Within HISS, Lu incorporated on the Y sublattice (Lu_Y) (site 1 of 3) in Y7Rh3 (P6_3mc, #186) (1 in 28) is found to have a mean density of states in a window of roughly ±0.4 eV centred on EF of 0.814 states/eV per atom.
Mn incorporated on the Fe sublattice (Mn_Fe) (4-fold site) in Fe3B2 (P4/mbm, #127) (1 in 24) was studied in r²SCAN, where its mean density of states in a window of roughly ±0.4 eV centred on EF equals 0.394 states/eV per atom, its DOS spin polarization near EF equals -23.69 %, its net spin magnetisation per cell equals 57.88 Bohr magnetons and its max. atomic spin moment ms equals 3.031 Bohr magnetons.
Within optB88-vdW, Rh3Ge2 (P-3m1) (remark: doubtful) is found to have a mean density of states in a window of roughly ±0.4 eV centred on EF of 0.321 states/eV per atom.
Within HSE06, MgZr2N3 (Pnma, #62) is found to have a mean density of states in a window of roughly ±0.4 eV centred on EF of 0.140 states/eV per atom.
TiRhCo4 (F-43m, #216) was studied in optPBE-vdW (remark: doubtful), where its mean density of states in a window of roughly ±0.4 eV centred on EF equals 1.326 states/eV per atom, its DOS spin polarization near EF equals -59.96 % and its max. atomic spin moment ms equals 1.530 Bohr magnetons.
Within PBEsol, a neutral vacancy on the Pt sublattice (V_Pt) in Pt3In (P6_3/mmc, #194) (24-atom cell) is found to have a mean density of states in a window of roughly ±0.4 eV centred on EF of 0.685 states/eV per atom.
Y incorporated on the Hf sublattice (Y_Hf) in Mg2HfZrRh4 (P4/mmm, #123) (1 in 4) was studied in r²SCAN, where its mean density of states in a window of roughly ±0.4 eV centred on EF equals 0.256 states/eV per atom.
Ba3LaSn2O9 (P-3m1, #164) was studied in optB88-vdW, where its mean density of states in a window of roughly ±0.4 eV centred on EF equals 0.696 states/eV per atom.